DFT results

t-HfO2 (101) slab in vacuum (P42/nmc, 2 cation layers), 3.6 × 3.6 × 5.2 Å cell setting, bare surfaces, lateral lattice parameters relaxed, areas from the unrelaxed slab | r2SCAN+rVV10 (remark: not checked against measurements; the film left that phase as it relaxed, and what it became depends on the search) | average Bader charge per cation in cation layer 1 from each surface, both sides averaged 2.66 e